When CoCuAl2 (space group Cmme) is calculated with PET-OMat-S (machine-learned potential), the heat of formation is -0.4 eV/atom.
We ran TPSS on β-PbO2 (space group P42/mnm) (remark: doubtful: it includes the strain energy of another functional's geometry) and found that its heat of formation is -0.8 eV/atom. Experiment gives it a formation enthalpy of -277.4 kJ/mol (tetragonal, 298 K).
We ran MACE-MPA-0+D3(BJ) (machine-learned potential) on ordered Bi2Se1.5Te1.5 (space group #160) and found that its heat of formation is -0.4 eV/atom.
We ran GGA-PBEsol on FeRu5Si4 (space group #123) (remark: not the ground state) and found that its heat of formation is -0.6 eV/atom.
We ran SCAN on Au2HgSiSe4 (space group #121) (remark: doubtful: it includes the strain energy of another functional's geometry) and found that its heat of formation is -0.1 eV/atom.
We ran vdW-DF2 on NaSr4Ta3O12 (space group #229) (remark: doubtful: it includes the strain energy of another functional's geometry) and found that its heat of formation is -3.2 eV/atom.
When AuGaSTe (space group R3m) is calculated with TM (remark: doubtful: it includes the strain energy of another functional's geometry), the heat of formation is 0.0 eV/atom.
We ran GGA-PBEsol on Pb3GeTeSSe2 (space group C2/m) and found that its heat of formation is -0.4 eV/atom.
We ran GGA-PBEsol on Mg4Pd3Cd (space group #166) and found that its heat of formation is -0.5 eV/atom.
When CaFeBi2O6 (space group R3) is calculated with OFR2 (remark: doubtful: it includes the strain energy of another functional's geometry), the heat of formation is -1.6 eV/atom.
When Ag3TlTiS4 (space group #215) is calculated with PET-OMAD-S (machine-learned potential), the heat of formation is -0.5 eV/atom.
When ordered Nb0.75Ta0.25O2 (space group #47) is calculated with GGA-PBEsol, the heat of formation is -2.7 eV/atom.
We ran GGA-PBEsol on LuZrInAl (space group P4mm) and found that its heat of formation is -0.4 eV/atom.
When Pt4NiCd (space group #123) is calculated with DFT-LDA, the heat of formation is -0.1 eV/atom.
We ran rMS-RPBEl on Mg4Ag3Ge (space group R-3m) and found that its heat of formation is -0.2 eV/atom.
We ran N12 on Pb5Ge4Si7 (space group #6) (remark: doubtful: it includes the strain energy of another functional's geometry) and found that its heat of formation is 0.4 eV/atom.
We ran PET-OMat-S (machine-learned potential) on Co5Te8 (space group #12) and found that its heat of formation is -0.2 eV/atom.
We ran GGA-PBEsol on In4GaScP6 (space group #25) and found that its heat of formation is -0.3 eV/atom.
We ran MS-B86bl on MoZrSe3Te (space group Pm) (remark: doubtful: it includes the strain energy of another functional's geometry) and found that its heat of formation is -0.7 eV/atom.
When TaTiSe4 (space group #164) is calculated with HSE06+D3(BJ) (remark: doubtful: it includes the strain energy of another functional's geometry), the heat of formation is -1.1 eV/atom.
We ran RPA@r2SCAN on YGaF6 (space group #225) and found that its heat of formation is -3.6 eV/atom.
We ran HSE on Mg2Cd2ZnTe5 (space group R3m) (remark: doubtful: it includes the strain energy of another functional's geometry) and found that its heat of formation is -0.6 eV/atom.
When ordered Ba0.5Ca0.5O (space group #123) is calculated with MACE-MPA-0 (machine-learned potential), the heat of formation is -2.7 eV/atom.
We ran GGA-PBEsol on Cd7BeSeTe7 (space group #160) and found that its heat of formation is -0.4 eV/atom.